## RbK3Ag2Sb2 in Pm, neutral Sb-on-Ag antisite, 32-atom cell, from the pure elements
vdW-DF results
remark: doubtful: it includes the strain energy of another functional's geometry
ΔEf: 0.66 eV

## Pb7STe6 in P-1, neutral lead monovacancy (site 1 of 4), 28-atom host supercell, chemical potentials taken from the elemental phases
GGA-PBEsol results
ΔEf: 2.05 eV

## CoB(110) surface in Pnma, 6.5 Å slab
PET-OMat-S (machine-learned potential) results
surface energy γ: 2.59 J/m^2

## Cu3Al in P63/mmc, (0001) surface, 8.4 Å film
HSE results
remark: doubtful
DOS within ~0.2 eV of EF: 0.284 states/eV per atom